formula	symmetry	system	functional	remark	γ_surf [J m⁻²]
Rh₂PdSi	Pnma	(100) face	r²SCAN	-	2.1
rhombohedral lanthanum iron oxide	-	(12-32) face	r²SCAN	-	1.2
HgS (mercury(II) sulfide)	Pnma	(021) face	r²SCAN	-	0.2
Ba4Sn3SbO12	Im-3m	(110) surface	GGA-PBEsol	-	1.0
MgWMo₂N₆	R3m	(01-12) face	r²SCAN	may be polar	2.9
Mn2GeSi	P21	(010) surface	r²SCAN	-	1.4
Tl5SrTiNbSe8	Pc	(110) surface	r2SCAN+rVV10	-	0.3
Pt₄IrSe₄	P2₁/c	(001) face	r²SCAN	-	0.5